Crystal, Symmetry, Case, Method, Remark, Result
monoclinic Rb2KNaCu2Sb2, Pm, -, r2SCAN, -, V/N 32.7 Å3/atom
C6N6S3, P21, at 2 GPa, PBEsol+D3(BJ), -, theoretical smallest valence-to-conduction band gap at the same k-point 1.384 eV
TaWSi4, P4/nmm, -, r2SCAN, -, DOS near E_F (about ±0.4 eV) 0.198 states/eV per atom
rhombohedral BaPdAgGa intermetallic, R3m, -, PBEsol, without LO-TO splitting, top zone-centre optical mode 184 cm-1